{"compound": "KNb2O5", "space_group": "#63", "method": "r2SCAN", "remark": "the magnetic order is undecided", "net magnetic moment μ [μ_B/atom]": 0.11}